DFT results

PBEsol predicts that orthorhombic ZrLi2GeN2O2 in Pmm2 (remark: doubtful: the cell and its end members may not have kept one structure) has an alloy formation enthalpy from the Pmmn parent compounds LiGeNO and LiZrNO of 114.7 meV/atom.